DFT results

## BaAl2ZrO6 [P4/mmm]
rSCAN results
orientationally averaged effective hole mass (harmonic average): 1.883 m_e

## MgCd3Se4 [Amm2], +3% uniaxial strain along [100], other dimensions held
r2SCAN meta-GGA results
orientationally averaged effective hole mass (harmonic average): 0.323 m_e
elastic strain energy: 5.957 meV atom⁻¹
uniaxial stress (tension positive): 2.227 GPa